{"compound": "Ni-In-Bi compound Ni3In2Bi", "space_group": "P6/mmm, no. 191", "system": "biaxial ε∥ = +2.25%, (0001) plane", "method": "LDA", "average volume per atom [Å^3/atom]": 17.3}
{"compound": "Ti2WAl", "space_group": "P4/mmm", "method": "HSE06", "average volume per atom [Å^3/atom]": 16.0}
{"compound": "Cs3SbBr6", "space_group": "Fm-3m, no. 225", "method": "PBEsol", "average volume per atom [Å^3/atom]": 45.1}
{"compound": "Ca3HfZrO7 (calcium hafnium zirconium oxide)", "space_group": "I4mm, no. 107", "method": "r2SCAN", "average volume per atom [Å^3/atom]": 14.0}